Simulation summary

| Formula | Symmetry | Functional | Average volume per atom [Å^3/atom] |
|---|---|---|---|
| CdSnBr6 | P3 | r²SCAN | 31 |
| Cd5Hg2S6Se | R3m, #160 | r²SCAN | 26 |
| CaZrN2 | R-3m | r2SCAN+SOC | 13 |
| La3Cu4Ga4 | I-43m | GGA-PBEsol | 19 |